First-principles data

## dissociation of rearranged CoHF2⁺ into CoF2⁺ and H in the gas phase
ωB97M-V//ωB97X-D3(BJ) results
remark: not checked against measurements
dissociation energy at 0 K: 4.51 eV

## SOI + I⁺ dissociation channel of the isolated, rearranged SOI2⁺ ion
ωB97M-V//ωB97X-D3(BJ) results
remark: not checked against measurements
dissociation energy at 0 K: 1.90 eV

## removal of one neutral oxygen atom from GaOCl⁺ in vacuum to leave GaCl⁺
ωB97M-V//ωB97X-D3(BJ) results
remark: not checked against measurements
dissociation energy at 0 K: 2.81 eV

## the gas-phase dissociation MoMeCl⁺ → MoMe + Cl⁺
ωB97M-V//ωB97X-D3(BJ) results
remark: not checked against measurements
dissociation energy at 0 K: 9.11 eV

## loss of O⁻ from gaseous IrOI2⁻ to give IrI2
ωB97M-V//ωB97X-D3(BJ) results
remark: not checked against measurements; unsure, as CCSD(T) disagrees
dissociation energy at 0 K: 5.69 eV

## gas-phase dissociation NiCl2(thf)⁺ (in loosely held pieces) → NiCl(thf)⁺ + Cl, thf: tetrahydrofuran
ωB97M-V//ωB97X-D3(BJ) results
remark: not checked against measurements; DFT may falsely share the charge between the ion's pieces
dissociation energy at 0 K: 2.23 eV

## gas-phase dissociation CF3CF=CH2⁻ → CF3CCH2⁻ + F, parent molecule: 2,3,3,3-tetrafluoropropene
ωB97M-V//ωB97X-D3(BJ) results
remark: not checked against measurements; the ion is at best metastable
dissociation energy at 0 K: 2.97 eV

## the gas-phase dissociation TaOCl2⁻ → TaOCl + Cl⁻
ωB97M-V//ωB97X-D3(BJ) results
remark: not checked against measurements; a ground state's spin is unsure; spin-contaminated; lacks the spin-orbit correction
dissociation energy at 0 K: 3.63 eV